Calculated properties

Nb2Fe (I4/mcm), (100) surface, 9.0 Å film; PBEsol; net magnetic moment μ: 0.1 μ_B/atom
RbCrSe2 (R-3m), (11-20)-oriented surface, 3.8-Å-thick slab; HSE06; net magnetic moment μ: 0.8 μ_B/atom
BaMoWO6 (P312); SCAN; net magnetic moment μ: 0.2 μ_B/atom
Fe3Sn, (10-10) film, about 9 Å thick, with Ga for the outermost Sn; r²SCAN; net magnetic moment μ: 1.9 μ_B/atom
RbCaVI2Cl4 (C2); r²SCAN; net magnetic moment μ: 0.2 μ_B/atom
MgPt2Ni (I4/mmm), (1 0 0)-oriented surface, 7.8-Å-thick slab; r²SCAN; net magnetic moment μ: 0.3 μ_B/atom
Fe2Pd6Cu (Fmmm), (100) surface, 7.8 Å film; HSE06; net magnetic moment μ: 1.0 μ_B/atom
BaV2F6 (P-31m); r²SCAN (remark: not the ground state); net magnetic moment μ: 0.7 μ_B/atom
TiVRhGa (F-43m), (1 1 0)-oriented surface, 10.8-Å-thick slab; PBEsol; net magnetic moment μ: 0.7 μ_B/atom
K2MnCl4Br2 (I4/mmm), (101) surface, 22.6 Å film; PBEsol; net magnetic moment μ: 0.3 μ_B/atom
Cs4RhO4 (C2/m), (0 1 0)-oriented surface, 13.2-Å-thick slab; AM05; net magnetic moment μ: 0.3 μ_B/atom
CoNi2Cu (R-3m); r²SCAN; net magnetic moment μ: 0.8 μ_B/atom
Fe4Pd4Ni5, thin (100)-oriented layer, ~9 Å thick, indexed on the ordered crystal's axes, outermost Fe replaced by Pt; HSE06; net magnetic moment μ: 1.2 μ_B/atom
Mn3CuO4 (Fmmm); rMS-RPBEl; net magnetic moment μ: 1.3 μ_B/atom
CoPt3 (R-3m), (11-20)-oriented surface, 13.6-Å-thick slab; r²SCAN; net magnetic moment μ: 0.8 μ_B/atom
UBiTe (P4/nmm), (1 0 0)-oriented surface, 4.3-Å-thick slab; PBEsol; net magnetic moment μ: 1.0 μ_B/atom